Formula; Case; Functional; Newly formed Hf-Si bond length in the product [Å]
β-Si₃N₄(0001) (surface groups per nm²: 6.0 Si-H, 6.0 NH); reaction Si-H* + HfCp(NMe2)3 → Si-Hf(C5H5)(NMe2)2* + HNMe2 (HfCp(NMe2)3 = (cyclopentadienyl)tris(dimethylamido)hafnium), 1.50 nm² cell; r2SCAN+rVV10; 2.83
Si(100)-(2×1), with one H on each dimer atom; reaction Si-H* + Hf(OiPr)4 → Si-Hf(OiPr)3* + iPrOH (Hf(OiPr)4 = tetraisopropoxohafnium), 2.36 nm² cell; r2SCAN+rVV10; 2.71